* reaction Ru(C2H5)Cp(CO)2* → Ru(cyclo[CCHCHCHCH])(C2H5)(CO)2* + H* on Ru(10-15) precovered with 8.9 CO per nm², periodic surface cell of 1.69 square nanometres: harmonic transition-state theory on optB88-vdW//rev-vdW-DF2 (remark: the same calculation in rev-vdW-DF2 missed its lab check on clean surfaces' barriers; the barrier may be far too high, as the path may not begin at the reactant's lowest pose; any barrier to entering the layer is left out; may be too fast, as any rise to the separated fragments isn't counted) log₁₀ of the reaction probability per gas-surface collision at 300 °C, without blocking by the layer -0.1
* the reaction H2* → 2 H* on Mo(110) precovered with 3.6 PF3 per nm², 1.12 nm² cell: harmonic transition-state theory on rev-vdW-DF2 (remark: this method missed its lab check on clean surfaces' barriers; any barrier to entering the layer is left out) log₁₀ of the reaction probability per gas-surface collision at 300 °C, without blocking by the layer 0.0
* reaction Rh(acac)(cod)* → Rh(cod)* + acac* on Rh(211) precovered with 7.3 CO per nm², 1.78 nm² cell, acac: acetylacetonate, cod: 1,5-cyclooctadiene: harmonic transition-state theory on RPBE//rev-vdW-DF2 (remark: no saddle, and the path may rise further; may be too fast, as any rise to the separated fragments isn't counted) log₁₀ of the reaction probability per gas-surface collision at 300 °C, without blocking by the layer -30.8
* CH3CH2OH(ads) → CH2CH2OH(ads) + H(ads) on MeCp-covered Ir(111) (1.9 MeCp/nm²), periodic surface cell of 1.61 square nanometres: harmonic transition-state theory on rev-vdW-DF2 (remark: this method missed its lab check on clean surfaces' barriers; any barrier to entering the layer is left out) log₁₀ of the reaction probability per gas-surface collision at 300 °C, without blocking by the layer -5.8